GaN, sulfur-nitrogen pair (S_N–N_i)
functional: HSE
remark: S_N–N_i(+4) has rearranged away from the named sites; S_N–N_i(+4) may not be converged; shallow levels aren't counted
maximum stable charge: 4 e

4H-CSi, gallium-oxygen pair (Ga_Si–O_i)
functional: HSE
remark: shallow levels aren't counted
maximum stable charge: 1 e
minimum stable defect charge q: -3 e